Simulation summary

compound & case & method & energy of mixing from Pb3SnI8 and Pb3GeI8 as such sheets [meV/atom] \\
\hline
ordered Pb$_3$Sn$_{0.5}$Ge$_{0.5}$I$_8$ & isolated sheet & PBEsol & -0.231 \\